Computed values

Task: estimate the r2SCAN with HSE06 band edges result for Si on Ga's site in Sr2ScGaS5 in Cmc21.
Answer: transition level above valence band (+1/0) 2.40 eV and transition level below conduction band (+1/0) 0.54 eV

Task: estimate the HSE06 hybrid DFT result for a Sn-on-Zn antisite defect in silver zinc tin sulfide (Ag2ZnSnS4) in I-4, No. 82 (remark: further charges may be stable).
Answer: transition level above valence band (+2/+1) 0.99 eV, transition level below conduction band (+2/+1) 0.64 eV, transition level above valence band (+1/0) 1.06 eV and transition level below conduction band (+1/0) 0.58 eV

Task: estimate the HSE06 hybrid DFT result for an O interstitial in pyrochlore yttrium pyrogermanate in Fd-3m, No. 227.
Answer: transition level above valence band (+1/0) 0.96 eV, transition level below conduction band (+1/0) 4.23 eV, transition level above valence band (0/-1) 2.91 eV, transition level below conduction band (0/-1) 2.27 eV, transition level above valence band (-1/-2) 3.58 eV and transition level below conduction band (-1/-2) 1.61 eV

Task: estimate the HSE06 hybrid DFT result for a defect pair of a N monovacancy and N-site C in aluminum nitride (AlN).
Answer: transition level above valence band (+3/+2) 0.13 eV, transition level below conduction band (+3/+2) 5.46 eV, transition level above valence band (+2/+1) 1.43 eV, transition level below conduction band (+2/+1) 4.17 eV, transition level above valence band (+1/0) 1.50 eV and transition level below conduction band (+1/0) 4.10 eV

Task: estimate the r2SCAN meta-GGA result for a defect pair of Zr-site Sc and O-site N in monoclinic zirconia in P2_1/c, No. 14.
Answer: transition level above valence band (+2/+1) 1.04 eV and transition level above valence band (+1/-2) 1.39 eV

Task: estimate the HSE06 hybrid DFT result for Se-site F in Te2Se in P6_3mc, No. 186.
Answer: transition level above valence band (+1/0) 0.80 eV and transition level below conduction band (+1/0) 0.00 eV

Task: estimate the r2SCAN meta-GGA result for a defect pair of Hf-site Ti and Hf-site Ba in m-hafnium oxide (remark: the host may rearrange around Ba_Hf–Ti_Hf(0)).
Answer: transition level above valence band (0/-2) 0.93 eV

Q: What does r2SCAN with HSE06 band edges give for an Al-on-Zn antisite defect in ZnAl10O16 in R3m, No. 160?
A: The transition level above valence band (+1/0) is 6.33 eV and the transition level below conduction band (+1/0) is 0.08 eV.

Q: What does r2SCAN with HSE06 band edges give for a P interstitial in chalcopyrite zinc germanium phosphide in I-42d, No. 122?
A: The transition level above valence band (+1/0) is 0.89 eV, the transition level below conduction band (+1/0) is 1.00 eV, the transition level above valence band (0/-1) is 1.00 eV and the transition level below conduction band (0/-1) is 0.89 eV.

Q: What does HSE06 hybrid DFT give for an O interstitial in CdZnO2 in Pna2_1, No. 33?
A: The transition level above valence band (+1/0) is 0.74 eV and the transition level below conduction band (+1/0) is 0.86 eV.

Q: What does r2SCAN meta-GGA give for a defect pair of Si-site Ti and C-site P in 4H-silicon carbide (remark: at or just beyond a band edge in HSE06)?
A: The transition level above valence band (0/-1) is 2.68 eV.

Task: estimate the HSE06 hybrid DFT result for Se on Zn's site in Zn2TeSe in Cm (site 2a at 0.24 0 0.75) (remark: further charges may be stable).
Answer: transition level above valence band (+1/0) 0.35 eV, transition level below conduction band (+1/0) 1.75 eV, transition level above valence band (0/-2) 1.49 eV and transition level below conduction band (0/-2) 0.62 eV

Task: estimate the r2SCAN with HSE06 band edges result for a Sb-on-In antisite defect in indium antimonate (InSbO4) in P2_1/c, No. 14 (remark: further charges may be stable).
Answer: transition level above valence band (+2/+1) 2.64 eV, transition level below conduction band (+2/+1) 0.10 eV, transition level above valence band (+1/0) 2.71 eV and transition level below conduction band (+1/0) 0.02 eV

Q: What does HSE06 hybrid DFT give for a Zn-on-Ag antisite defect in Ag2Zn3F8 in C2/m, No. 12?
A: The transition level above valence band (+1/0) is 3.48 eV and the transition level below conduction band (+1/0) is 0.12 eV.

Task: estimate the HSE06 hybrid DFT result for a H interstitial in AgZn2AlTe4 in I-42m, No. 121.
Answer: transition level above valence band (+1/-1) 0.97 eV and transition level below conduction band (+1/-1) 1.11 eV

Q: What does r2SCAN with HSE06 band edges give for a Sr monovacancy in SrCaSi in Pnma, No. 62 (remark: further charges may be stable)?
A: The transition level above valence band (+2/-2) is 0.07 eV and the transition level below conduction band (+2/-2) is 0.78 eV.